DFT results

According to rev-vdW-DF2, Al–Cp bond cleavage in adsorbed Al(N(CH3)2)(Cp) that leaves both Al(N(CH3)2) and Cp bound to Al/Ru-terminated RuAl(110) has a Al-C distance in the transition state (breaking bond) of 2.69 Å, a magnitude of the transition state's imaginary frequency (rigid slab) of 128 cm-1, a net Bader charge on the adsorbate in the transition state of 0.26 e and a zero-point correction to the forward barrier of -0.06 eV.
At the rev-vdW-DF2 level, the surface reaction Al(CH3CH(CH2)CH3)(ads) → Al(ads) + CH3CH(CH2)CH3(ads) on Ni2Al3(10-11) with Al termination shows a Al-C distance in the transition state (breaking bond) of 2.48 Å, a magnitude of the transition state's imaginary frequency (rigid slab) of 76 cm-1, a net Bader charge on the adsorbate in the transition state of -0.61 e and a zero-point correction to the forward barrier of -0.04 eV.
At the rev-vdW-DF2 level, the reaction Al(CH3)3F* → Al(CH3)2F* + CH3* on Mo(321) shows a Al-C distance in the transition state (breaking bond) of 2.80 Å, a magnitude of the transition state's imaginary frequency (rigid slab) of 127 cm-1 and a zero-point correction to the forward barrier of -0.02 eV.
According to rev-vdW-DF2, the decomposition of adsorbed AlH(CH3)2 to adsorbed AlH(CH3) and CH3 over Al/Ir-terminated IrAl(110) with 15.6 preadsorbed iridium atoms per square nanometer (surface cell area 1.02 nm²) (remark: further bonds break past the saddle) has a Al-C distance in the transition state (breaking bond) of 3.08 Å, a magnitude of the transition state's imaginary frequency (rigid slab) of 321 cm-1, a net Bader charge on the adsorbate in the transition state of 1.05 e and a zero-point correction to the forward barrier of -0.11 eV.
At the rev-vdW-DF2 level, the reaction Al(C2H5)* + H* → Al* + C2H6* on Al-terminated D023-ZrAl3(110) shows a Al-C distance in the transition state (breaking bond) of 2.23 Å, a C-H distance in the transition state (forming bond) of 1.45 Å, a magnitude of the transition state's imaginary frequency (rigid slab) of 1312 cm-1, a net Bader charge on the adsorbate in the transition state of -0.34 e and a zero-point correction to the forward barrier of -0.03 eV.
At the rev-vdW-DF2 level, the reaction Al(CH3)2Cl* → Al(CH3)Cl* + CH3* on Al/Rh-terminated RhAl(110) precovered with 15.8 Al per nm² (1.01 nm² cell) (remark: the surface itself rearranges) shows a Al-C distance in the transition state (breaking bond) of 2.61 Å, a magnitude of the transition state's imaginary frequency (rigid slab) of 67 cm-1 and a zero-point correction to the forward barrier of -0.01 eV.
At the rev-vdW-DF2 level, AlH(CH3)2* → AlH(CH3)* + CH3* on Cl-precovered (7.5 nm⁻²) Al/Ni-terminated NiAl(110) (surface cell area 0.94 nm²) shows a Al-C distance in the transition state (breaking bond) of 2.40 Å, a magnitude of the transition state's imaginary frequency (rigid slab) of 126 cm-1, a net Bader charge on the adsorbate in the transition state of 0.28 e and a zero-point correction to the forward barrier of 0.00 eV.
At the rev-vdW-DF2 level, the reaction Al(iPr-amd)(C2H5)* → Al(iPr-amd)* + C2H5* on Al/Cu-terminated η2-CuAl(001) (axes b < c < a) (iPr-amd: N,N'-diisopropylacetamidinate) shows a Al-C distance in the transition state (breaking bond) of 2.89 Å, a magnitude of the transition state's imaginary frequency (rigid slab) of 55 cm-1, a net Bader charge on the adsorbate in the transition state of 0.15 e and a zero-point correction to the forward barrier of -0.03 eV.